DFT results

1. Pd₂Ti (space group I4/mmm), at 15 GPa: PET-OMAD-S (machine-learned potential) volume per atom 13.9 Å3/atom